F_i in a melt-quenched a-InGaZnO4 model, dT/dt = -3 K/ps during the quench (fluoride site in the -1 state, F bound to 2 In (2.12, 2.22 Å), EF at the CB edge, ref. ½F2) was studied in r2SCAN (remark: a learned potential made the glass; not checked against measurements; one site in one model), where its formation energy (charge -1) equals -2.99 eV. The γ-line for a rigid shift of 1/3[2-1-10] on the (01-10) plane of titanium aluminum carbide Ti2AlC in P63/mmc, hexagonal (slip between atomic layers separated by 0.88 Å) was studied in RPBE on r2SCAN geometries (remark: not checked against measurements), where its unstable stacking fault energy (relaxed only along the normal) equals 2582 mJ/m². the gas-phase dissociative ionization e⁻ + Hf(NMe2)2(NEtMe) → Hf(NMe2)(NEtMe) + NMe2⁺ + 2 e⁻ was studied in PBE0-D3(BJ)//ωB97X-D3(BJ) (remark: not checked against measurements; a ground state's spin is unsure; the ion is taken intact, though it has a lower isomer), where its thermochemical threshold energy at 0 K equals 12.55 eV. The band of the bend of CH bonded to two C and Hf (mixed with the C-C stretch of CH bonded to two C and Hf; the 4th highest in wavenumber of 6 such; 2 modes per cell) at the reacting site after the step O-H* + HfCp(NMe2)3 → O-Hf(C5H5)(NMe2)2* + HNMe2 on α-cristobalite SiO2(101) with 4.9 single silanols per nm² (1.6 nm² cell) was studied in rev-vdW-DF2 (remark: such values missed their lab check in r2SCAN+rVV10; the product may have lower forms), where its harmonic wavenumber (intensity-weighted mean) equals 1009 cm-1. the barium palladium boride BaPd4B in Pnma, orthorhombic (after r2SCAN structural relaxation, unit cell with b < a < c) was studied in LAK, where its product ρλ of resistivity and mean free path (constant mean free path, along a) equals 19.5 ×10⁻¹⁶ Ω m², its product ρλ of resistivity and mean free path (constant mean free path, along b) equals 34.0 ×10⁻¹⁶ Ω m², its product ρλ of resistivity and mean free path (constant mean free path, along c) equals 64.6 ×10⁻¹⁶ Ω m² and its product ρλ of resistivity and mean free path (constant mean free path, from the conductivity's mean over directions) equals 31.2 ×10⁻¹⁶ Ω m². Within binary-encounter-Bethe (BEB) theory on Hartree-Fock orbitals with an ωB97M-V threshold, gaseous CoCl2(PH3) (name: dichloro(phosphine)cobalt) (remark: not checked against measurements; Hartree-Fock's electronic state may differ from DFT's) is found to have an electron-impact ionization rate coefficient (Maxwellian electrons, kT = 2 eV) of 2.8e-16 m³/s, an electron-impact ionization rate coefficient (Maxwellian electrons, kT = 3 eV) of 2.6e-15 m³/s, an electron-impact ionization rate coefficient (Maxwellian electrons, kT = 5 eV) of 1.8e-14 m³/s and an electron-impact ionization rate coefficient (Maxwellian electrons, kT = 10 eV) of 9.3e-14 m³/s. An Al atom (bonded to 4 O at 1.82 to 2.01 Å; 1.6 Å from the defect's centre; 1.9 Å into the amorphous Al2O3 from the interface) at an O vacancy (charge 0; 0.3 Å into the amorphous Al2O3 from the interface) in a stack of all-amorphous HfO2-on-Al2O3 stack was studied in r2SCAN ΔSCF on HSE06 geometries (remark: atoms' shifts narrowly missed their lab check; one small model of the interface; the frozen core made Al's shifts 12% off in test molecules), where its core-level Al 2p binding-energy shift (relative to the mean line inside the amorphous Al2O3 without the defect) equals -0.63 eV. the lithium rhodium boride Li2Rh3B2 in Pbam, orthorhombic (DFT-r2SCAN optimised structure, c0 < a0 < b0) was studied in r2SCAN + spin-orbit coupling + Boltzmann transport with a constant mean free path (remark: the same calculation in r2SCAN missed its lab check; the mean Hall coefficient's sign depends on the scattering that is assumed), where its ordinary weak-field Hall coefficient at 295 K (negative if electron-like) (field along a) equals 5.80 ×10⁻¹⁰ m³/C, its ordinary weak-field Hall coefficient at 295 K (negative if electron-like) (field along b) equals 4.71 ×10⁻¹⁰ m³/C, its ordinary weak-field Hall coefficient at 295 K (negative if electron-like) (field along c) equals -9.30 ×10⁻¹⁰ m³/C and its ordinary weak-field Hall coefficient at 295 K (negative if electron-like) (averaged over directions) equals 0.402 ×10⁻¹⁰ m³/C. Within rev-vdW-DF2, an adatom of O on free-standing monolayer 1T-ZrSe2 (remark: the same atoms are lower as another defect; a lower state was found; not checked against measurements) is found to have a formation energy when neutral (from O2 gas) of 0.82 eV. Within rev-vdW-DF2, the Si(CH3)3(OC(CH3)(CHC(CH3)(O))) adsorbate on the (111) surface of copper is found to have a shortest bond from adsorbate O to surface Cu of 2.09 Å, a longest C-C bond length within the adsorbate of 1.50 Å, a longest C-O bond length within the adsorbate of 1.33 Å, a O-Si bond length within the adsorbate of 1.71 Å and a longest Si-C bond length within the adsorbate of 1.87 Å. The reaction C2H5S* → C2H4 + SH* at a full inhibitor layer of ethanethiol (bound by EtSH → C2H5S* + ½ H2; 6.3 per nm²) on pristine Ru(0001) (surface cell area 1.57 nm²) was studied in optB88-vdW//r2SCAN+rVV10 (remark: r2SCAN+rVV10 missed its lab check on layers' densities and losses; a higher saddle may lie on the way; the path was followed in a higher electronic state; the saddle covers only part of the step), where its activation barrier equals 1.60 eV. The hydrogen-vacancy pair (H_i–V_Al) in alpha-Al2O3 (charge -1, spin 1/2, about C1 symmetry, nucleus: Al with 6 O at 1.82 to 1.98 Å, 1.93 Å from the atom with the most spin) was studied in DD-PBE0 on HSE06 geometries (remark: the isotropic part lacks core polarization), where its isotropic ²⁷Al hyperfine coupling a equals -24.0 MHz and its axial ²⁷Al hyperfine coupling b (A∥ = a + 2b) equals 1.21 MHz. the antipolar o-phase of ZrO2 with space group P 2_1/b 2_1/c 2_1/a (Pbca) (fully relaxed cell) was studied in LDA (remark: not checked against measurements), where its energy relative to the polar Pca21 phase equals -13.2 meV per formula unit. the F adatom on GaN(0001) with 3/4 of the top-layer Ga atoms capped by OH and 1/4 by H2O (adsorbate density 0.95 nm^-2) was studied in r2SCAN+rVV10 (remark: not checked against measurements; the slab has an unscreened polarization field; the surface is metastable, as it has a lower form; a bond of the surface opens), where its adsorption energy (negative if bound) equals -1.99 eV and its adsorption energy (against half a free F2 molecule) equals -1.13 eV. the aqueous cleavage of the Sn-O bond of Sn(OH)3-OZn(OH)(H2O)2 (a cluster model of an oxide of In, Ga, Zn or Sn, such as IGZO or ITO) by H2O2 (keeping its O-O bond) (3 additional explicit H₂O, etchant at 1 mol L⁻¹, path starting with binding of the new group at the metal center) was studied in r2SCAN-D4/SMD//B3LYP-D4 (remark: this method missed its lab check; includes the metal's uptake of water; the metal may hold too few waters; forms with a further bridge, which can be much lower, were left out), where its Gibbs energy of the product complex relative to the separated reactants (25 °C) equals -67.0 kJ/mol. A Zn atom (with a share of the trapped electrons; neighbours O at 1.95 and 2.09 Å; nearest metal Ga at 2.49 Å; 1.45 Å from the defect) at an O vacancy (charge 0; the missing O was bonded to 1 Ga and 2 Zn; nearest metals Zn at 1.4 Å, Ga at 1.5 Å, Zn at 2.2 Å, Ga at 3.2 Å and Ga at 3.5 Å) in a-GaZnO (Ga:Zn = 1:2) was studied in r2SCAN (remark: such values missed their lab check; a learned potential made the glass), where its quadrupole coupling C_Q of ⁶⁷Zn equals 37.7 MHz and its field-gradient asymmetry η equals 0.62.